Calculated properties

Q: What does r2SCAN give for Al at a Σ = 11 (332)[1-10] symmetric tilt GB in body-centred cubic Mo (one solute atom per 0.93 nm²) (remark: only its sign was checked against measurements)?
A: The Δ(2γ_int) per solute atom in the Rice-Wang model, solute at its most stable site on either fracture surface (negative = embrittling) is -0.67 eV and the areal change in separation energy caused by the solute, for the most favorable site on either fracture surface is -0.12 J m-2.

Q: What does RPBE give for Zr at the Σ5 (001) twist grain boundary in fcc Cu (one solute atom per 0.64 nm²) (remark: only its sign in r2SCAN was checked against measurements)?
A: The Δ(2γ_int) per solute atom in the Rice-Wang model, solute at its most stable site on either fracture surface (negative = embrittling) is 0.74 eV.

Q: What does PBEsol give for interstitial C solute at the symmetric tilt grain boundary of θ-CuAl2 with boundary plane (112) and tilt axis [1-10] (one solute atom per 0.83 nm²) (remark: not checked against measurements; the fracture surfaces are metastable)?
A: The Rice-Wang change in cleavage work per impurity atom (negative when embrittling), impurity left in place on cleavage is 0.00 eV.

Q: What does r2SCAN give for Zr_Ni at the Σ5 (310)[001] STGB of CsCl-type NiAl (one solute atom per 0.78 nm²) (remark: not checked against measurements; the host has moments that may be an artifact)?
A: The Δ(2γ_int) per solute atom in the Rice-Wang model, solute at its most stable site on either fracture surface (negative = embrittling) is -0.67 eV, the areal change in separation energy caused by the solute, for the most favorable site on either fracture surface is -0.14 J m-2 and the free-surface segregation energy ΔE_seg^FS in NiAl, relative to the solute on a substitutional bulk site, for the most stable site on either fracture surface (negative = segregation favored) is -3.34 eV.

Q: What does r2SCAN give for N at the (21-31) TB in hcp Ru (one solute atom per 0.93 nm²) (remark: only its sign was checked against measurements; the host has moments that may be an artifact)?
A: The Δ(2γ_int) per solute atom in the Rice-Wang model, solute at its most stable site on either fracture surface (negative = embrittling) is -1.19 eV and the areal change in separation energy caused by the solute, for the most favorable site on either fracture surface is -0.20 J m-2.

Task: estimate the r2SCAN result for As substituting for Si at the coincidence interface of tetragonal WSi2(110) with Ti-terminated TiN(111) (one solute atom per 0.71 nm², matched at 4:9 surface cells, rotated by 0.2°, TiN strained by 1.2% and 0.4%) (remark: this method missed its lab check; an idealized interface, with no sites tried inside the TiN; the conductor would break within itself first).
Answer: solute-induced change in the work of separation per solute atom in the Rice-Wang model, solute on the TiN side after fracture (negative = embrittling) -1.64 eV and areal change in work of separation caused by the solute (negative if embrittling), solute on the TiN fracture surface -0.37 J m-2

Q: What does RPBE give for Ir (fcc) sigma-9 (114)[1-10] symmetric tilt boundary containing S (one solute atom per 1.25 nm²) (remark: only its sign in r2SCAN was checked against measurements; the parted cell's thin grains changed as it relaxed)?
A: The Rice-Wang change in cleavage work per impurity atom (negative when embrittling), impurity left in place on cleavage is -3.22 eV.

Task: estimate the PBEsol result for Ni solute atom at the [001] symmetric tilt Σ5 (210) grain boundary in face-centred cubic Rh (one solute atom per 0.81 nm²) (remark: only its sign in r2SCAN was checked against measurements).
Answer: Rice-Wang change in cleavage work per impurity atom (negative when embrittling), impurity left in place on cleavage 0.21 eV

Q: What does PBEsol give for substitutional S on Si sites at the (101) twin boundary of MnP-type NiSi (one solute atom per 1.01 nm²) (remark: not checked against measurements; the fracture surfaces are metastable)?
A: The Rice-Wang change in cleavage work per impurity atom (negative when embrittling), impurity left in place on cleavage is -1.33 eV.

Q: What does r2SCAN give for Hg at the fcc Al Σ7 (321)[-111] symmetric tilt GB (one solute atom per 1.19 nm²) (remark: only its sign was checked against measurements)?
A: The Rice-Wang change in cleavage work per impurity atom (negative when embrittling), impurity left in place on cleavage is -0.57 eV and the work of separation with solute minus that without, per area (solute not moved to another surface site after cleavage) is -0.08 J m-2.

Task: estimate the r2SCAN result for interstitial O at the (211) twin boundary in C11b MoSi2 (one solute atom per 0.85 nm²) (remark: not checked against measurements).
Answer: Δ(2γ_int) per solute atom in the Rice-Wang model, solute at its most stable site on either fracture surface (negative = embrittling) -2.83 eV, areal change in separation energy caused by the solute, for the most favorable site on either fracture surface -0.53 J m-2 and surface segregation energy from an interstitial site in bulk MoSi2, solute at its most stable site on either fracture surface (negative if bound) -5.04 eV

Q: What does r2SCAN give for H impurity at the coincidence interface of (110)-oriented Mo and (0001)-oriented Ti (one solute atom per 1.05 nm², matched at 15:14 surface cells, rotated by 0.4°, Ti strained by 1.4% and -0.6%) (remark: this method missed its lab check; an idealized interface, with no sites tried inside the Ti; the partner has distorted; the host has moments that may be an artifact)?
A: The Rice-Wang change in work of separation per solute atom, solute on the Ti fracture surface (negative if embrittling) is -0.43 eV and the ΔW_sep per unit area, solute staying with the Ti slab on separation is -0.07 J m-2.